Calculations on zirconium substituting for silicon in beta-Si3N4 (space group P6_3/m) (direction-averaged, at a neutral defect density of 1e20 cm^-3) with HSE06 (partly with r²SCAN force constants) + T-matrix and Boltzmann transport (remark: the same calculation in r2SCAN missed its lab check; may not be converged in the phonon mesh; this method makes the pure crystal's conductivity far too high) yield an additional thermal resistivity at room temperature of 9.9 m K/kW.
With HSE06, we obtain for V_O with 2 N substituted for 2 adjacent O near the amorphous SiO2/amorphous InGaZnO4 interface (model 2) (0.5 Å from interface 2 on the amorphous InGaZnO4 side) (remark: one site in one model; the defect moves or rebonds away from this site; a lower structure may be missing; includes a wider rearrangement of the stack; an unsure charge correction; not checked against measurements) a passivation reaction energy (exothermic negative), chemical potentials from N2 and O2 molecules, Fermi level at midgap of amorphous InGaZnO4 of 6.11 eV.